{"formula": "gas-phase dissociative ionization e⁻ + Hf(SiH3)(OMe)3 → Hf(SiH3)(OMe)2 + OCH3⁺ (rearranged) + 2 e⁻", "xc": "B2GP-PLYP-D3(BJ)//ωB97X-D3(BJ)", "remark": "not checked against measurements", "thermodynamic threshold (T = 0 K) [eV]": 12.72}
{"formula": "splitting of surface-bound Ta(NH)Br5 into surface-bound TaBr5 and NH on the nitrogen-terminated (10-11) face of the epsilon phase of TaN", "xc": "harmonic transition-state theory on RPBE//rev-vdW-DF2", "remark": "only an estimate, as no saddle converged; a reactant or product has no intact minimum; further bonds break past the saddle", "log10(kf/s⁻¹) at 200 °C": 7.0, "log10(kf/s⁻¹) at 300 °C": 7.9, "log10(kf/s⁻¹) at 400 °C": 8.6}
{"formula": "4H-SiC", "case": "nickel on the carbon site, 4H polytype, Ni displaced from the quasi-cubic C site into a vacancy-interstitial-like configuration, q = +2", "xc": "HSE06 (partly with r2SCAN force constants) + T-matrix", "remark": "not checked against measurements; the defect's scattering is probably a little low; a weak resonance can come from the cell's size; from a small supercell, whose images affect the defect strongly", "phonon frequency at the scattering resonance [THz]": 3.5}
{"formula": "CH2CHCHC adsorbed on Mo/Si-terminated tetragonal MoSi2(110)", "xc": "r2SCAN+rVV10//rev-vdW-DF2", "remark": "the same calculation in rev-vdW-DF2 missed its lab check", "formation energy referenced to gas-phase CH4 and H2 [eV]": 3.89}
{"formula": "asymmetric 40.5° grain boundary (5 -14 3)/(-5 -13 6) (Σ23) in fcc Ag", "xc": "r2SCAN + Landauer transport", "remark": "this method missed its lab check", "Sharvin-corrected specific resistance [fΩ m²]": 0.196, "mean electron reflection probability [%]": 14.6, "Landauer G/A [×10¹⁵ S/m²]": 0.7456}
{"formula": "gas-phase silylation Ni(acac)2 + SiH4 → Ni(SiH3)(acac) + Hacac", "case": "Hacac: acetylacetone (enol), acac: acetylacetonate", "xc": "ωB97X-D3(BJ)", "length of the new nickel–silicon bond in the first reaction product [Å]": 2.33, "Ni–Si Mayer bond order in the first product (new bond)": 0.97, "Hirshfeld partial charge on the Ni atom of the first product [e]": 0.29, "new H–O bond length in the second product [Å]": 1.01, "H-O Mayer BO (bond formed, product 2)": 0.86}
{"formula": "Y-doped tetragonal (P42/nmc) HfO2 with Y on 12.5% of cation sites and compensating vacancies on 3.12% of O sites", "case": "σ = 0, single SQS configuration, Hf28Y4O62", "xc": "HSE", "remark": "not checked against measurements; the tetragonal cell is distorted, and is tetragonal only on average; the cell is held, and may deform if free", "mean optical dielectric constant": 4.33}
{"formula": "gas-phase dissociative electron attachment e⁻ + Ru(EtCp)Et(CO)2 → Ru(EtCp)(CO)2⁻ + C2H5", "xc": "B2GP-PLYP-D3(BJ)//ωB97X-D3(BJ)", "remark": "not checked against measurements", "thermodynamic threshold (T = 0 K) [eV]": 0.23}
{"formula": "uncovered monoclinic ZrO2 (-111)", "case": "top Zr atom (originally bonded to 6 O) carrying 2 acac (the surface has 2 H on its O atoms), cell area 1.33 nm²", "xc": "r2SCAN+rVV10", "remark": "a state may be metastable; crowded by its periodic images", "atomic charge of Zr from Bader analysis [e]": 2.72, "overall QTAIM (Bader) charge of the ligands [e]": -1.43, "distance the Zr atom is displaced outwards [Å]": 0.06, "shortest surface bond of the Zr atom [Å]": 2.06, "remaining surface coordination of the Zr atom, ligands excluded": 5}
{"formula": "wurtzite ZnO", "case": "ruthenium on the zinc site, charge +3, spin 1/2, about Cs symmetry, nucleus: O with 1 Ru at 2.01 Å and 3 Zn at 2.06 to 2.08 Å, 2.01 Å from the atom with the most spin", "xc": "PBEsol on HSE06 geometries", "a_iso(¹⁷O) [MHz]": -2.63, "anisotropic part b of the ¹⁷O hyperfine interaction (A∥ = a_iso + 2b) [MHz]": -9.68, "quadrupolar coupling constant χ of oxygen-17 [MHz]": -3.24, "spin-up minus spin-down electron count in the atom's Voronoi cell [electrons]": 0.058}
{"formula": "tetragonal NbAs", "sg": "I4_1md", "case": "freestanding (001) thin film (t = 1.18 nm), Nb-terminated upper face, dissimilar lower face, 8 atomic layers", "xc": "r²SCAN", "remark": "magnetic here, unlike the bulk, perhaps spuriously", "density of states at the Fermi level [states/(eV atom)]": 0.293}
{"formula": "gas-phase dissociative ionization e⁻ + SnCl2(NMe2) → SnCl2⁺ + NMe2 + 2 e⁻", "xc": "B2GP-PLYP-D3(BJ)//ωB97X-D3(BJ)", "remark": "not checked against measurements", "thermodynamic threshold (T = 0 K) [eV]": 11.03}
{"formula": "HCl* → Cl* + H* on C-precovered Mo(110) (5.3 C/nm²)", "case": "A = 1.12 nm²", "xc": "harmonic transition-state theory on r2SCAN+rVV10//rev-vdW-DF2", "remark": "the same calculation in rev-vdW-DF2 missed its lab check on clean surfaces' barriers; the surface itself rearranges; the layer rearranges into a lower form than its reference; the layer has a lower arrangement that the search missed; the saddle is mainly another motion than the bond's breaking", "300 °C reverse rate constant per site at unit coverages, log10(k/s⁻¹)": -9.6}
{"formula": "SiI3OH adsorbed on Si-terminated tetragonal WSi2(112)", "xc": "detailed balance with unit sticking on r2SCAN+rVV10//rev-vdW-DF2", "remark": "the same calculation in rev-vdW-DF2 missed its lab check on binding energies", "log₁₀ of the desorption rate coefficient in s⁻¹ at 200 °C": 9.2, "log₁₀ of the desorption rate coefficient in s⁻¹ at 300 °C": 10.7, "log₁₀ of the desorption rate coefficient in s⁻¹ at 400 °C": 11.7}
{"formula": "bare β-Si3N4(0001)", "case": "surface Si atom (bonded to 3 N, and to Cl of the adsorbate; 0.2 Å below the adsorbate-free surface's top heavy atom) beside reacted SiCl4 (split into Cl3Si (on N and Si) and Cl (on Si)), coverage 0.67 per nm²", "xc": "r2SCAN+rVV10", "remark": "the surface is metastable, as it has a lower form; other products may be lower", "length of the shortest silicon–nitrogen bond [Å]": 1.72, "d_max(Si–N) [Å]": 1.77, "Si(surface)-Cl(adsorbate) bond distance [Å]": 2.02}
{"formula": "cubic AlSb", "sg": "F-43m", "case": "1/2[1-10](110) slip", "xc": "r²SCAN", "remark": "not checked against measurements", "unstable stacking-fault energy, relaxed only along the normal [mJ/m²]": 1314, "position of the unstable stacking fault as a fraction of the slip vector (normal relaxation only)": 0.5, "τ_max (relaxed only along the normal) [GPa]": 9.88}
{"formula": "gas-phase reaction SnCl3(OSiH3) → SnCl2(OSiH3) + Cl", "xc": "a collision-limit estimate on r2SCAN-D4//PBE0-D3(BJ)", "remark": "not checked against measurements", "common logarithm of an upper bound on the high-pressure-limit rate constant in s⁻¹ at 200 °C": -20.7, "common logarithm of an upper bound on the high-pressure-limit rate constant in s⁻¹ at 300 °C": -14.1, "common logarithm of an upper bound on the high-pressure-limit rate constant in s⁻¹ at 400 °C": -9.4}
{"formula": "ligand-exchange pathway from MoO2I2 + Al(CH3)2Cl to MoO2ClI + Al(CH3)2I in the gas phase", "xc": "ωB97X-D3(BJ)", "internuclear separation of the reacting Mo–I bond in the first reactant [Å]": 2.57, "MBO(Mo–I) for the reacting bond in the first reactant": 1.12, "atomic charge of Mo in the first reactant from Hirshfeld population analysis [e]": 0.75, "Al–Cl interatomic distance for the bond undergoing reaction in the second reactant [Å]": 2.11, "Al-Cl Mayer BO (reacting bond, reactant 2)": 1.14, "Hirshfeld partial charge on the Al atom of the second reactant [e]": 0.58}
{"formula": "bare W(110) slab", "case": "ZrCl4 adsorbed on a full inhibitor layer of butanethiol (bound by BuSH → C4H9* + S* + ½ H2; 2.7 per nm²), supercell area of 1.48 nm²", "xc": "transition-state theory on optB88-vdW//r2SCAN+rVV10", "remark": "not checked against measurements; with estimated vibrations", "Arrhenius Ea for molecular desorption at 250 °C [eV]": 1.11, "log10[k_des,mol (s⁻¹)] at 150 °C": 4.4, "log10[k_des,mol (s⁻¹)] at 250 °C": 6.9, "log10[k_des,mol (s⁻¹)] at 350 °C": 8.6}
{"formula": "N on O's site in amorphous In-Ga-Zn oxide (In:Ga:Zn = 5:1:6)", "case": "charge -1, as a nitride ion, with N bonded to Zn at 1.92 Å, Zn at 1.93 Å, Zn at 1.96 Å, In at 2.12 Å", "xc": "r²SCAN", "remark": "a learned potential made the glass; in a larger cell the conduction band may take its electrons", "largest harmonic vibrational wavenumber with only the defect atoms free to move [1/cm]": 595, "Bader charge on that N atom [e]": -1.51}
{"formula": "aqueous Si–O bond cleavage by H2O, assisted by H2SO4, in the low-k organosilicate model cluster Si(CH3)(OH)2-OSiH3", "case": "with 3 extra water molecules treated explicitly, 1 mol L⁻¹ preassembled etchant, via an associative pathway", "xc": "ωB97M-V/C-PCM//B3LYP-D4", "remark": "this method missed its lab check", "complexation free energy at 25 °C (reactant complex minus separated reactants) [kJ/mol]": 18.2, "ΔG‡(TS1) vs. separated reactants (Si–O formation, 25 °C) [kJ/mol]": 72.3, "Gibbs free energy at 25 °C of adduct intermediate Int1 referenced to the infinitely separated reactants [kJ/mol]": 66.0, "free energy of the hydrogen-transfer transition state TS2 with respect to the isolated reactants at 25 °C [kJ/mol]": 67.8, "Gibbs free energy change from the separated reactants to the second intermediate, an adduct, at 25 °C [kJ/mol]": 64.0, "free energy of the third transition state (Si-O bond breaking with hydrogen transfer) with respect to the isolated reactants at 25 °C [kJ/mol]": 73.2}
{"formula": "rutile GeO2", "sg": "P42/mnm", "case": "N on O's site next to interstitial H, charge +1, spin 1/2, about Cs symmetry, nucleus: Ge with 5 O at 1.87 to 1.89 Å and 1 N at 1.95 Å, 1.95 Å from the atom with the most spin", "xc": "DD-PBE0 on HSE06 geometries", "remark": "the isotropic part lacks core polarization", "isotropic ⁷³Ge hyperfine constant [MHz]": 13.6, "⁷³Ge dipolar hyperfine constant T (A∥ = a_iso + 2T) [MHz]": 0.42}
{"formula": "NO on a hydroxylated hexagonal La2O3(0001) slab with 10.0 surface OH per nm²", "case": "molecular adsorption, coverage 0.83 nm⁻²", "xc": "rev-vdW-DF2//r2SCAN+rVV10", "remark": "not checked against measurements; one of several forms of this termination; the surface is metastable, as it has a lower form", "adsorption energy (negative if bound) [eV]": -0.37}
{"formula": "SiO2", "case": "lattice O atom given an initial recoil energy, low-quartz structure, supercell of 180 atoms at 0 K, struck atom bound to 2 Si and launched with 22.6 eV along [0.45 0.55 -1 -0.62], 48° from the vector to a bonded atom, O at forward distance 4.5 Å and lateral offset 0.6 Å, one simulation", "xc": "r2SCAN molecular dynamics", "kinetic energy of the primary knock-on atom at 27.67 fs [eV]": 4.19, "kinetic energy of the primary knock-on atom at 42.5 fs [eV]": 1.96, "kinetic energy of the primary knock-on atom at 63.74 fs [eV]": 0.76, "kinetic energy of the primary knock-on atom at 94.48 fs [eV]": 0.76, "kinetic energy of the primary knock-on atom at 140.4 fs [eV]": 0.45, "kinetic energy of the primary knock-on atom at 210.45 fs [eV]": 0.01}
{"formula": "dissociative electron ionisation of an isolated Mo(CO)4(PH3) molecule into Mo(CO)3(PH3)⁺, neutral CO and 2 outgoing electrons", "xc": "PBE0-D3(BJ)//ωB97X-D3(BJ)", "remark": "not checked against measurements", "thermodynamic threshold (T = 0 K) [eV]": 9.28}
{"formula": "ZnO (wurtzite), Mg content 50% of all cation sites, adjacent basal planes filled in turn by Mg", "case": "Zn24Mg24O48 supercell, zero stress", "xc": "r2SCAN+rVV10", "mass per unit volume [g/cm³]": 4.310, "ω_eff,⊥ of the polar phonons (⊥ c) [1/cm]": 456, "c-axis effective polar phonon wavenumber [1/cm]": 428}
{"formula": "cubic CoSi", "sg": "P2_13", "case": "(100) surface plane, outer planes as cut: Si/Co/Co/Si at depths of 0.0/0.1/1.3/1.4 Å", "xc": "RPBE//rev-vdW-DF2", "remark": "not checked against measurements", "workfunction [eV]": 4.5, "experiment": "CoSi (P213): work function 4.87 eV (polycrystal)"}
{"formula": "substitutional O at the Ti site 4.7 Å below the Si-terminated C54-TiSi2(111) surface", "case": "shortest axis a, longest axis c, oxygen relaxes out of the lattice site", "xc": "rev-vdW-DF2", "remark": "this method missed its lab check on pure metals; the clean surface is partly reconstructed", "incorporation energy of O in place of Ti (vs. gaseous H2O less H2 for O, crystalline Ti for the removed atom) [eV]": 3.37}
{"formula": "interstitial H near the interface of pseudomorphic Si0.75Ge0.25 on Si(001)", "case": "8.3 Å into the Si0.75Ge0.25 from interface 1, bonded to 2 Si at charge +1, bonded to 1 Si at charge -1, Fermi level at the VBM of Si0.75Ge0.25, against H2 molecules", "xc": "HISS", "remark": "one site in one model; not checked against measurements", "ΔEf, charge state +1 [eV]": 0.94, "ΔEf, charge state 0 [eV]": 1.89, "ΔEf, charge state -1 [eV]": 2.36}
{"formula": "amorphous HfO2 with 6.7 OH per nm²", "case": "reaction [C4H9S]* + Hf(MeCp)2Me2 → Me* + [C4H9S]Hf(MeCp)2Me (Hf(MeCp)2Me2 = dimethylbis(methylcyclopentadienyl)hafnium) at a full inhibitor layer of butanethiol (bound by BuSH + OH* → C4H9S* + H2O; 3.3 per nm²), 1.19 nm² cell", "xc": "r2SCAN+rVV10", "remark": "an unconfirmed saddle; one patch of a glass that a learned potential made", "d_short(Hf-S) of the reacting pairs at the TS [Å]": 2.73, "larger reactive Hf-S separation at the transition state [Å]": 3.42, "d_short(C-Hf) of the reacting pairs at the TS [Å]": 2.47, "larger reactive C-Hf separation at the transition state [Å]": 2.54}
{"formula": "a-HfO2/a-Al2O3 stack", "case": "IF2", "xc": "HSE", "remark": "one small model of the interface; this method missed its lab check", "ΔEV, EV(a-HfO2) − EV(a-Al2O3) [eV]": -0.24, "conduction band step going from amorphous HfO2 up to amorphous Al2O3 [eV]": 0.13}
{"formula": "the product complex of the gas-phase abstraction MoO2Cl2 + CH3 → MoO2Cl + CH3Cl", "case": "doublet", "xc": "PW6B95-D3(BJ)//ωB97X-D3(BJ)", "remark": "not checked against measurements", "enthalpy relative to the separated reactants at 298 K [kJ/mol]": -5.0}